{"compound": "AgIn", "space_group": "P-6m2", "method": "r2SCAN", "lowest zone-centre optic mode frequency (negative when imaginary) [cm-1]": 69.05}
{"compound": "Sn2GeSi", "space_group": "P-4m2", "system": "-1.5% biaxial strain in the (001) plane", "method": "GFN1-xTB (tight binding)", "lowest zone-centre optic mode frequency (negative when imaginary) [cm-1]": 15.58}
{"compound": "TiGe", "space_group": "P63/mmc", "method": "PBEsol", "lowest zone-centre optic mode frequency (negative when imaginary) [cm-1]": 105.1}
{"compound": "KNbSe3", "space_group": "R3m", "method": "SevenNet-0 (machine-learned potential)", "lowest zone-centre optic mode frequency (negative when imaginary) [cm-1]": 38.82}